Simulation summary

Calculations on the binding of C₂H₄O₂ to [Si(C₂H₃O₂)(OH)₃] in water to give [Si(C₂H₃O₂)₂(OH)₂(H₂O)] (ligand, in any protonation state: acetate) with PBE0-D3(BJ)/SMD//B3LYP-D4 with 12 explicit outer waters (remark: not checked against measurements, and ωB97M-V/SMD's mean absolute error on binding constants is 1.8 log units) yield a decadic logarithm of K_eq at 25 °C of -10.2.
Calculations on the aqueous equilibrium [Sb(OH)4]⁻ + C3H4O4 ⇌ [Sb(C3H2O4)(OH)2(H2O)]⁻ + H2O (ligand, in any protonation state: malonate) with PBE0-D3(BJ)/SMD//B3LYP-D4 with 12 explicit outer waters (remark: not checked against measurements, and ωB97M-V/SMD's mean absolute error on binding constants is 1.8 log units) yield a decadic logarithm of K_eq at 25 °C of 8.1.
With PBE0-D3(BJ)/SMD//B3LYP-D4 with no outer waters, we obtain for the reaction [NbO(OH)₃(H₂O)₂] + C₂H₄O₂ ⇌ [NbO(C₂H₃O₂)(OH)₂(H₂O)] + 2 H₂O in aqueous solution (ligand, in any protonation state: acetate) (remark: not checked against measurements, and ωB97M-V/SMD's mean absolute error on binding constants is 8.1 log units) a decadic logarithm of K_eq at 25 °C of 3.4.
With ωB97M-V/SMD//B3LYP-D4 with 12 explicit outer waters, we obtain for the aqueous equilibrium [TaO(OH)3(H2O)2] + HCO3⁻ + H⁺ ⇌ [Ta(HCO3)(OH)4(H2O)] + H2O (ligand, in any protonation state: carbonate) (remark: not checked against measurements, and ωB97M-V/SMD's mean absolute error on binding constants is 1.8 log units) a decadic logarithm of K_eq at 25 °C of 6.4 and a standard reaction free energy ΔG° at 25 °C of -36.3 kJ mol⁻¹.
Calculations on the conversion of [MoO₂F₂(H₂O)₂] to [MoOF₃(OH)(H₂O)] in water with uptake of HF and release of H₂O with DLPNO-CCSD(T)/CBS//B3LYP-D4 plus ωB97M-V/SMD solvation with no outer waters (remark: not checked against measurements, and ωB97M-V/SMD's mean absolute error on binding constants is 8.1 log units) yield a decadic logarithm of K_eq at 25 °C of -8.5.
Calculations on the aqueous-phase complexation reaction Zr(OH)₄(H₂O)₂ + HCO₃⁻ + H⁺ ⇌ Zr(CO₃)(OH)₂(H₂O)₃ + H₂O (ligand, in any protonation state: carbonate) with ωB97M-V/SMD//B3LYP-D4 with no outer waters and a literature proton hydration energy (remark: not checked against measurements, and ωB97M-V/SMD's mean absolute error on binding constants is 8.1 log units) yield a decadic logarithm of K_eq at 25 °C of 10.1 and a standard reaction free energy ΔG° at 25 °C of -57.6 kJ mol⁻¹.
Calculations on the conversion of [Mo(OH)₄(H₂O)₂] to [MoF(OH)₃(H₂O)₂] in water with uptake of HF and release of H₂O with PBE0-D3(BJ)/SMD//B3LYP-D4 with no outer waters (remark: not checked against measurements, and ωB97M-V/SMD's mean absolute error on binding constants is 8.1 log units) yield a decadic logarithm of K_eq at 25 °C of 8.3.
With ωB97M-V/SMD//B3LYP-D4 with 12 explicit outer waters, we obtain for the aqueous equilibrium [Si(C6H4O2)(OH)3]⁻ + C6H6O2 ⇌ [Si(C6H4O2)2(OH)]⁻ + 2 H2O (ligand, in any protonation state: catecholate) (remark: not checked against measurements, and ωB97M-V/SMD's mean absolute error on binding constants is 1.8 log units) a decadic logarithm of K_eq at 25 °C of 2.9 and a standard reaction free energy ΔG° at 25 °C of -16.5 kJ mol⁻¹.
With DLPNO-CCSD(T)/CBS//B3LYP-D4 plus ωB97M-V/SMD solvation with no outer waters and a literature proton hydration energy, we obtain for the conversion of aqueous [WO₂Cl(OH)₃]²⁻ to [WO₂Cl₂(OH)₂]²⁻ and H₂O by H⁺ and Cl⁻ ions (remark: not checked against measurements, and ωB97M-V/SMD's mean absolute error on binding constants is 8.1 log units) a decadic logarithm of K_eq at 25 °C of 12.8.
Calculations on the aqueous equilibrium [Sn(OH)4(H2O)2] + NO3⁻ + H⁺ ⇌ [Sn(NO3)(OH)3(H2O)2] + H2O (ligand, in any protonation state: nitrate) with ωB97M-V/C-PCM//B3LYP-D4 with no outer waters and a literature proton hydration energy (remark: not checked against measurements, and ωB97M-V/SMD's mean absolute error on binding constants is 8.1 log units) yield a decadic logarithm of K_eq at 25 °C of 0.3.
Calculations on the aqueous equilibrium [Si(C2H4NO2)(OH)5]²⁻ + C2H5NO2 ⇌ [Si(C2H4NO2)2(OH)4]²⁻ + H2O (ligand, in any protonation state: glycinate) with ωB97M-V/SMD//B3LYP-D4 with no outer waters (remark: not checked against measurements, and ωB97M-V/SMD's mean absolute error on binding constants is 8.1 log units) yield a decadic logarithm of K_eq at 25 °C of 2.5 and a standard reaction free energy ΔG° at 25 °C of -14.2 kJ mol⁻¹.
With ωB97M-V/C-PCM//B3LYP-D4 with no outer waters, we obtain for the reaction [Hf(OH)₄(H₂O)₂] + C₃H₇NO₂ ⇌ [Hf(C₃H₆NO₂)(OH)₃(H₂O)] + 2 H₂O in aqueous solution (ligand, in any protonation state: L-alaninate) (remark: not checked against measurements, and ωB97M-V/SMD's mean absolute error on binding constants is 8.1 log units) a decadic logarithm of K_eq at 25 °C of 9.9.
With ωB97M-V/SMD//B3LYP-D4 with 12 explicit outer waters plus a DLPNO-CCSD(T) correction found without them, we obtain for the aqueous equilibrium [GeF3(OH)3]²⁻ + HF ⇌ [GeF4(OH)2]²⁻ + H2O (remark: not checked against measurements, and ωB97M-V/SMD's mean absolute error on binding constants is 1.8 log units) a decadic logarithm of K_eq at 25 °C of 5.5.
Calculations on the 1:1 reaction of aqueous [MoO₄]²⁻ with dissolved C₄H₆O₆ yielding [MoO₂(C₄H₃O₆)(OH)(H₂O)]²⁻ (ligand, in any protonation state: L-tartrate) with LC-ωPBE-D3(BJ)/SMD//B3LYP-D4 with no outer waters (remark: not checked against measurements, and ωB97M-V/SMD's mean absolute error on binding constants is 8.1 log units) yield a decadic logarithm of K_eq at 25 °C of 10.3.
Calculations on the ligand-exchange equilibrium [TeOF₃(OH)₂]⁻ + HF ⇌ [TeOF₄(OH)]⁻ + H₂O in water with ωB97M-V/C-PCM//B3LYP-D4 with no outer waters (remark: not checked against measurements, and ωB97M-V/SMD's mean absolute error on binding constants is 8.1 log units) yield a decadic logarithm of K_eq at 25 °C of 3.2.
With r²SCAN-D4/SMD//B3LYP-D4 with 12 explicit outer waters, we obtain for the aqueous-phase complexation reaction Ti(OH)₄(H₂O)₂ + C₂F₃O₂⁻ + H⁺ ⇌ TiO(C₂F₃O₂)(OH)(H₂O)₃ + H₂O (ligand, in any protonation state: trifluoroacetate) (remark: not checked against measurements, and ωB97M-V/SMD's mean absolute error on binding constants is 1.8 log units) a decadic logarithm of K_eq at 25 °C of 5.1.